Calculated properties

According to B3LYP, LaNiC2 in Amm2 has a formation energy from the elements of -0.32 eV atom⁻¹.